With ωB97M(2)//PBE0-D3(BJ), we obtain for the gas-phase reaction MoO(OtBu)4 → MoO(OH)(OtBu)3 + Me2C=CH2 (remark: not checked against measurements) a ΔH‡ (298 K), one step of 186.9 kJ/mol.

With ωB97M(2)//PBE0-D3(BJ), we obtain for the gas-phase reaction Al(N(CH3)2)2I → AlH(N(CH3)2)I + CH3NCH2 (remark: the same calculation in ωB97M-V missed its lab check on main-group barriers) an enthalpy of activation at 298 K for a single step of 178.3 kJ/mol.

With r2SCAN-D4//PBE0-D3(BJ), we obtain for the gas-phase reaction TeHF → Te + HF (remark: not checked against measurements; the products need a change of spin) a ΔH‡ (298 K), one step of 167.3 kJ/mol.

Calculations on the gas-phase reaction CH3CH(OH)CH2NCH2 → CH2CHCH2NCH2 + H2O with PBE0-D3(BJ) (remark: the same calculation in ωB97M-V missed its lab check on main-group barriers) yield an enthalpy of activation at 298 K for a single step of 269.0 kJ/mol and an activation entropy of an individual reaction step at 298 K and 1 bar of 3 J/(mol K).

Calculations on the gas-phase reaction MoOCl4 + Si(CH3)(OSiH3)3 → MoO(CH3)Cl3 + SiCl(OSiH3)3 (second reactant: a molecular model of a methyl; surface modeled: a low-k organosilicate) with PW6B95-D3(BJ)//ωB97X-D3(BJ) (remark: not checked against measurements) yield a singlet TS enthalpy relative to isolated reactants (T = 298 K) of 155.0 kJ/mol.

Calculations on the gas-phase reaction Si(CH3)2(N(CH3)2)2 + Si(NH2)4 → Si(CH3)2(N(CH3)2)(NHSi(NH2)3) + HN(CH3)2 (second reactant: a molecular model of an amino group; surface modeled: silicon nitride) with ωB97M-V//ωB97X-D3(BJ) (remark: not checked against measurements) yield a singlet TS enthalpy relative to isolated reactants (T = 298 K) of 130.6 kJ/mol.

With PW6B95-D3(BJ)//ωB97X-D3(BJ), we obtain for Ti(CH3)Cl3 + Si2H6 → TiHCl3 + CH3SiH2SiH3 (gas-phase ligand exchange) (remark: not checked against measurements) a singlet TS enthalpy relative to isolated reactants (T = 298 K) of 99.4 kJ/mol.

Calculations on the gas-phase reaction Te(NEtMe)2 + H2O → Te(NEtMe)(OH) + HNEtMe with ωB97M(2)//PBE0-D3(BJ) (remark: not checked against measurements; the barrier from the reactants' complex may be much higher) yield a ΔH^‡ at 298 K for one step, referenced to isolated reactants of 34.0 kJ/mol.

With ωB97M-V//ωB97X-D3(BJ), we obtain for the gas-phase abstraction Ir(EtCp)(cod) + CH3 → Ir(cyclo[C(CHCH3)CHCHCHCH])(cod) + CH4 (cod: 1,5-cyclooctadiene) (remark: this method missed its lab check on activation energies) a ΔH‡ (298 K, doublet path, vs. separated reactants) of 37.6 kJ/mol.

With CCSD(T)//PBE0-D3(BJ), we obtain for the gas-phase reaction Zr(NHiPr)(NMe2)3 → Zr(NH2)(NMe2)3 + propene (remark: not checked against measurements) a ΔH‡ (298 K), one step of 279.7 kJ/mol.